Simulation summary

compound, symmetry, case, theory, result
BiMn2CuSe4, Cm, -1% [010] uniaxial strain, PBEsol, net magnetic moment μ 0.00 Bohr magnetons per atom
NbTlCGe, R3m, -, PET-MAD-S 1.6 (machine-learned potential), average volume per atom 21.1 Å³ per atom
ordered Cd0.5Zn0.5SnO2, Imm2, under an applied pressure of 3 GPa, HSE06@PBE, computed band gap 1.06 eV
Al2Ga2N3Sb, Pm, -, MACE-MPA-0 (machine-learned potential), lowest Γ-point phonon frequency excluding acoustic modes (imaginary reported as negative) 67.76 cm⁻¹